Computed values

DFT-r2SCAN predicts that CdMnS2 [Cm, No. 8] has a largest local spin magnetic moment μ_spin of 4.250 μB.
WC predicts that LaCuO3 [Pm-3m] (started as Pm-3m) has a density of electronic states g(E) within roughly 0.2 eV on either side of the Fermi level of 0.226 states/eV per atom.
DFT-PBE predicts that Ti3Pt3GeSi2 [P-6] (remark: doubtful: it includes the strain energy of another functional's geometry) has a formation energy per atom of -0.9 eV/atom.
DFT (LDA) gives YSc2In2N5 [Imm2, No. 44] (biaxially strained by +2% in the (001) plane, cell otherwise fixed) an elastic strain energy of 13.88 meV/atom and an average in-plane stress (tensile positive) of 8.821 GPa.
PET-OMat-S (machine-learned potential) gives Ag2CeAs2 [P-3m1] a volume of 22 A^3/atom.
DFT-PBEsol gives VMoN2 [P4/mmm, No. 123] (cell parameters taken from HfMoN2) a mean nearest-neighbour (NN) spacing of 2.194 angstrom and an avg. NN distance at the V site (6 neighbors) of 2.198 angstrom.
PET-OMat-S (machine-learned potential) predicts that AgS4Cl [I41/amd] has a volume of 26 A^3/atom.
DFT-PBE gives CdHgSTe [R3m, No. 160] (remark: without LO-TO splitting) an ω_max(Γ) of 239 cm-1.
DFT-PBEsol gives ZrTiO4 [Cmmm, No. 65] (+1% equibiaxial strain in (001)) a cell parameter a of 6.708 angstrom, a unit-cell edge length b of 6.774 angstrom, a lattice parameter c of 3.087 angstrom, a mass per unit volume of 4.808 g/cm^3, a mean nearest-neighbour (NN) spacing of 1.996 angstrom and a shortest center-to-vertex distance in the Ti coordination polyhedron of 1.973 angstrom. In experiments on unstrained ZrTiO4 (orthorhombic, Pbcn), the density is 5.06 g/cm³.
DFT-r2SCAN gives PbWN2Se2 [P4mm] a density of electronic states g(E) within roughly 0.2 eV on either side of the Fermi level of 0.295 states/eV per atom.
DFT-PBEsol predicts that Zn2SSe [P-4m2, No. 115] (-1% strain applied along the [100] axis) has a wavenumber of the lowest-lying optical phonon at the Brillouin zone centre (negative if imaginary) of 69.33 cm-1.
DFT-PBEsol predicts that SrZn2Ge2 [I4/mmm] (-2% uniaxial strain along [100]) has a density of electronic states g(E) within roughly 0.2 eV on either side of the Fermi level of 0.255 states/eV per atom, an elastic strain energy of 2.307 meV/atom and a uniaxial stress σ (positive in tension) of -1.936 GPa.